Calculated properties

* diffusion of the Ta vacancy along the (11-22) twin boundary in WC-type TaN: RPBE (remark: not checked against measurements; the defect probably lies lower away from the boundary) E_segr vs the same defect in bulk TaN (<0 = bound) -1.26 eV